[r2SCAN] V4CuAlC2 in P-6m2 (remark: metallic, and in good metals electrons carry most of the heat): bulk over shear modulus = 1.87, longitudinal sound speed = 7.54 km/s, transverse sound speed = 4.22 km/s, mean sound speed = 4.69 km/s, Debye temperature = 618 K, minimum lattice thermal conductivity = 1.7 W/(m K)
[r2SCAN] BaAuZn2Ga in Imm2: absorption of a small sphere in water (400 to 700 nm) = 24 μm²/μm³, absorption of a small sphere in water (700 to 1350 nm) = 4.2 μm²/μm³
[r2SCAN] InIr3Te5 in P2/m: plasma frequency = 1.99 eV, rms Fermi velocity = 4.10 ×10⁵ m/s, resistivity times mean free path = 52.4 ×10⁻¹⁶ Ω m², lowest plasma frequency = 1.19 eV, highest plasma frequency = 2.47 eV, resistivity times mean free path along best axis = 33.0 ×10⁻¹⁶ Ω m²
[r2SCAN] MgPtCu2 in P4/mmm (remark: metallic, and in good metals electrons carry most of the heat): electronic thermal conductivity by Wiedemann Franz at 300 K = 180 W/(m K), bulk over shear modulus = 2.14, longitudinal sound speed = 4.74 km/s, transverse sound speed = 2.54 km/s, mean sound speed = 2.84 km/s, Debye temperature = 355 K, minimum lattice thermal conductivity = 0.96 W/(m K)
[r2SCAN] BaAg4Ga2 in Cmmm: states at the Fermi level per eV per atom of its element (Ba 5d) = 0.55, states at the Fermi level per eV per atom of its element (Ag 4d) = 0.053, states at the Fermi level per eV per atom of its element (Ga 4s) = 0.060, states at the Fermi level per eV per atom of its element (Ga 4p) = 0.62
[r2SCAN+rVV10] RhHfTe4 in P2/m: mean Bader charge (Rh) = -0.13 e, mean Bader charge (Hf) = 1.76 e, mean Bader charge (Te) = -0.41 e
[r2SCAN+rVV10] Cs2CaYbBi2 in P-4m2: electrons per atom (filled shells, Cs 5p) = 5.9, band centre from the valence band top (filled shells, Cs 5p) = -10.69 eV, electrons per atom (filled shells, Yb 5d) = 1.5, electrons per atom (filled shells, Yb 4f) = 13.9, band centre from the valence band top (filled shells, Yb 4f) = -0.03 eV, electrons per atom (filled shells, Bi 6s) = 1.7
[r2SCAN] CaSn in Cmcm: unscreened plasma energy of free electrons = 2.91 eV, least unscreened plasma energy over polarisations = 2.29 eV, lowest plasmon = 0.76 eV, width of clear window above plasmon = 0.00 eV, sunlight absorbed by an opaque piece = 59 %, daylight through a 10 nm film = 23 %
[r2SCAN+rVV10] KMnAs in P4/nmm: formation energy = -0.69 eV per atom
[r2SCAN] TiMn3P2 in C2/m: nearest neighbours (Mn–P) = 2.20 Å, nearest neighbours (Ti–P) = 2.62 Å, nearest neighbours (Ti–Mn) = 2.77 Å
[r2SCAN+rVV10] Tl2CeAg2Te4 in C2/m: electron effective mass = 31.00 electron masses
[r2SCAN+U] Ag2MnF6 in C2/m: electron effective mass = 2.40 electron masses